intergranular diffusion of tantalum along the Σ5(210)[001] symmetrical tilt boundary of bcc molybdenum by r2SCAN (remark: this method missed its lab check) → energy of substitutional Ta relative to the lowest-energy Ta configuration there 0.00 eV, relative energy of the Ta interstitial or interstitialcy, referenced to the most stable Ta state there 2.05 eV
Ta diffusion along the coincidence interface of Ru(0001) with Ta-terminated WC-type TaN(0001), 16:13 supercell match, relative rotation 13.9°, with the strain (2.2% and 2.2%) applied to TaN by PBEsol (remark: the same calculation in r2SCAN missed its lab check; an idealized interface) → energy of substitutional Ta relative to the lowest-energy Ta configuration there 0.00 eV